| Crystal | Symmetry | System | Functional | Result |
|---|---|---|---|---|
| MoN | P63/mmc | Sr substituting for Mo (site 1 of 2), 1 in 16 | PBEsol+DMFT | highest long-lived on-site d-electron moment in the paramagnetic (PM) phase 0.171 μ_B; maximum equal-time d-shell moment 1.671 μ_B |
| V$_{2}$Pd$_{2}$AgAu | C2 | - | PBEsol+DMFT | highest long-lived on-site d-electron moment in the paramagnetic (PM) phase 1.065 μ_B; maximum equal-time d-shell moment 2.293 μ_B; quasiparticle mass enhancement 1.837 |
| IrCo$_{6}$Ni$_{5}$ | Cmmm | - | PBEsol+DMFT | highest long-lived on-site d-electron moment in the paramagnetic (PM) phase 1.044 μ_B; maximum equal-time d-shell moment 1.694 μ_B |
| CrWCN(11$\bar{2}$0) surface | P3m1 | slab thickness = 5.6 Å | PBEsol+DMFT | highest long-lived on-site d-electron moment in the paramagnetic (PM) phase 0.698 μ_B; maximum equal-time d-shell moment 2.082 μ_B; quasiparticle mass enhancement 1.395 |
| Ba$_{3}$Nb$_{4}$O$_{12}$ | Im$\bar{3}$m | - | PBEsol+DMFT | highest long-lived on-site d-electron moment in the paramagnetic (PM) phase 0.125 μ_B; maximum equal-time d-shell moment 1.420 μ_B |
| PdNi$_{5}$Se$_{8}$ | F$\bar{4}$3m | - | PBEsol+DMFT | highest long-lived on-site d-electron moment in the paramagnetic (PM) phase 0.124 μ_B; maximum equal-time d-shell moment 1.090 μ_B; quasiparticle mass enhancement 1.255 |
| MnFe | R$\bar{3}$m | - | PBEsol+DMFT | highest long-lived on-site d-electron moment in the paramagnetic (PM) phase 0.655 μ_B; maximum equal-time d-shell moment 2.131 μ_B; quasiparticle mass enhancement 1.841 |
| ScCo4Al3 | P4/mmm | - | PBEsol+DMFT | highest long-lived on-site d-electron moment in the paramagnetic (PM) phase 0.130 μ_B; maximum equal-time d-shell moment 1.350 μ_B |
| K2TiFeO6 | P4mm | neutral Fe vacancy, 40-atom cell | PBEsol+DMFT | highest long-lived on-site d-electron moment in the paramagnetic (PM) phase 3.217 μ_B; maximum equal-time d-shell moment 3.450 μ_B |
| Fe$_{2}$Pd$_{7}$ | Fmmm | - | PBEsol+DMFT | highest long-lived on-site d-electron moment in the paramagnetic (PM) phase 2.979 μ_B; maximum equal-time d-shell moment 3.092 μ_B |
| CoCuAl$_{6}$ | Pmmm | neutral cobalt-site vacancy, 32-atom supercell | PBEsol+DMFT | highest long-lived on-site d-electron moment in the paramagnetic (PM) phase 0.190 μ_B; maximum equal-time d-shell moment 1.334 μ_B |
| Rh$_{3}$Sn | I4/mmm | - | PBEsol+DMFT | highest long-lived on-site d-electron moment in the paramagnetic (PM) phase 0.228 μ_B; maximum equal-time d-shell moment 1.260 μ_B; quasiparticle mass enhancement 1.252 |
| TiTe2 | P63mc | sheet, 1 layer | PBEsol+DMFT | highest long-lived on-site d-electron moment in the paramagnetic (PM) phase 0.123 μ_B; maximum equal-time d-shell moment 1.531 μ_B; quasiparticle mass enhancement 1.161 |
| Mn$_{2}$Fe$_{4}$PdNi$_{5}$ | P2/m | rhenium atom occupying a manganese lattice site, substitution level 1/4 | PBEsol+DMFT | highest long-lived on-site d-electron moment in the paramagnetic (PM) phase 3.393 μ_B; maximum equal-time d-shell moment 3.585 μ_B |
| wurtzite InN | - | chromium atom occupying an indium lattice site, substitution level 1/24 | PBEsol+DMFT | highest long-lived on-site d-electron moment in the paramagnetic (PM) phase 2.042 μ_B; maximum equal-time d-shell moment 2.443 μ_B |
| delta-Sb$_{2}$Te | - | niobium atom occupying an antimony lattice site (site 3 of 3), substitution level 1/24 | PBEsol+DMFT | highest long-lived on-site d-electron moment in the paramagnetic (PM) phase 1.497 μ_B; maximum equal-time d-shell moment 2.233 μ_B |